Calculated properties

Compound; Case; Theory; Remark; Transition-state Bader charge of the reacting Ta atom [e]; Transition-state Bader charge of the reacting N atom [e]; Transition-state Bader charge of the reacting C atom [e]; Transition-state Bader charge of the reacting H atom [e]
bare cubic TaN(100), distorted; "reaction Hf(OiPr)4 → C12H27HfO4* + H* (by C-H scission, with the H going to the surface's N; Hf(OiPr)4 = tetraisopropoxohafnium), 1.54 nm² cell"; r2SCAN+rVV10; "a structure isn't fully relaxed; the ideal slab's distortion is peculiar to this cell"; 1.84; -1.74; -0.40; 0.36